Simulation summary

ZnMg2O3 in P-3m1, trigonal ((0001) biaxial strain, ε = -1.2%) was studied in DFT (LDA), where its mean electron effective mass equals 0.34 electron masses.

Within DFT-PBEsol, Al5BN6 in P3m1, trigonal is found to have a mean electron effective mass of 0.35 electron masses.

Within r2SCAN+D3(BJ), ZnSnO2 in P21/m is found to have a mean electron effective mass of 0.38 electron masses.

rock-salt strontium monoselenide in Fm-3m, cubic (+1.2% strain applied along the [001] axis) was studied in revPBE (remark: doubtful), where its mean electron effective mass equals 0.39 electron masses.

Within DFT (LDA), cubic CsPbBr3 in Pm-3m (-0.75% biaxial strain in the (001) plane) is found to have a mean electron effective mass of 0.16 electron masses.

Within DFT-PBEsol, AlGa2As3 in Imm2, orthorhombic ((001) biaxial strain, ε = -1%) is found to have a mean electron effective mass of 0.06 electron masses.

Within DFT-PBEsol, CuNa3O3 in P4_2/mnm, tetragonal ((110) biaxial strain, ε = +1.5%) (remark: doubtful) is found to have a mean electron effective mass of 2.71 electron masses.

Pb2ZrTiO6 (lead zirconate titanate 50/50) in P4/mmm, tetragonal was studied in DFT-PBE (remark: doubtful), where its mean electron effective mass equals 0.76 electron masses.